Formula & Symmetry & System & Method & Result \\
\hline
ScNi2 & Fd-3m & - & MACE-MPA-0 (machine-learned potential) & Hill shear modulus 63.68 GPa; Hill-averaged Young's modulus 165.0 GPa; C11 199.8 GPa; C12 101.6 GPa; C44 75.78 GPa; ν (Hill average) 0.295 \\
gold & - & (111) in-plane biaxial strain of +1.5% & AM05 & density of states within about 0.2 eV of the Fermi energy 0.291 states/eV per atom; Fermi-surface average of vF 13.24 10⁵ m/s \\